Within DFT-r2SCAN, strontium fluoroberyllate in I41/amd is found to have an E_f of -3.9 eV/atom.